Simulation summary

SnRbBr<sub>3</sub> [Pnma, orthorhombic] by r2SCAN+rVV10 => weight loss as bromine in the first decomposition step 12.0 %